First-principles data

NbAl3 (I4/mmm), Si diffusion by exchange with a vacancy, substituting for Al, as a complex with a vacant Al site | r2SCAN (remark: not checked against measurements) | solute–vacancy binding energy (positive = attractive): 0.32 eV
HfN (Fm-3m), Bi diffusion by exchange with a vacancy, substituting for Hf, as a complex with a vacant Hf site | PBEsol on r²SCAN geometries (remark: not checked against measurements) | solute–vacancy binding energy (positive = attractive): 0.32 eV
NbC (Fm-3m), Zn diffusion by exchange with a vacancy, substituting for C, as a complex with a vacant C site | RPBE on r²SCAN geometries (remark: not checked against measurements; the ideal crystal is unstable in this method) | solute–vacancy binding energy (positive = attractive): -0.06 eV
ZrSi2 (Cmcm), La migration by the vacancy mechanism, on Si's site, paired with a vacancy of Si, axes c < a < b | RPBE on r²SCAN geometries (remark: not checked against measurements) | solute–vacancy binding energy (positive = attractive): 2.47 eV
V2AlC (P63/mmc), Bi diffusion by exchange with a vacancy, substituting for Al, as a complex with a vacant Al site | RPBE on r²SCAN geometries (remark: not checked against measurements; may not be converged with the cell's size) | solute–vacancy binding energy (positive = attractive): 0.62 eV
TiAl3 (I4/mmm), Ir diffusion by exchange with a vacancy, starting from an Ir_Al–V_Al pair, whose minimum-energy arrangement puts Ir on the Ti sublattice | r2SCAN (remark: not checked against measurements; the host rearranges differently round the pair and the lone vacancy) | solute–vacancy binding energy (positive = attractive): 0.46 eV
NbN (P-6m2), Ge migration by the vacancy mechanism, on N's site, paired with a vacancy of N | optB86b-vdW on r²SCAN geometries (remark: not checked against measurements; a structure wasn't relaxed in its final electronic state) | solute–vacancy binding energy (positive = attractive): 0.34 eV
ScAl (Pm-3m), Au diffusion by exchange with a vacancy, substituting for Al, as a complex with a vacant Al site | r2SCAN (remark: not checked against measurements) | solute–vacancy binding energy (positive = attractive): 0.20 eV
IrAl (Pm-3m), V migration by the vacancy mechanism, on Ir's site, paired with a vacancy of Ir | RPBE on r²SCAN geometries (remark: not checked against measurements) | solute–vacancy binding energy (positive = attractive): 0.05 eV
RhSi (Pnma), Nb diffusion by exchange with a vacancy, Rh sublattice, paired with V_Rh, lattice parameters b < a < c | optB86b-vdW on r²SCAN geometries (remark: not checked against measurements; may not be converged with the cell's size) | solute–vacancy binding energy (positive = attractive): 0.30 eV
Ti3SiC2 (P63/mmc), Cr diffusion by exchange with a vacancy, substituting for Si, as a complex with a vacant Si site | r2SCAN (remark: not checked against measurements) | solute–vacancy binding energy (positive = attractive): -0.04 eV
PtAl2 (Fm-3m), Zr diffusion by exchange with a vacancy, substituting for Al, as a complex with a vacant Al site | optB86b-vdW on r²SCAN geometries (remark: not checked against measurements) | solute–vacancy binding energy (positive = attractive): 0.19 eV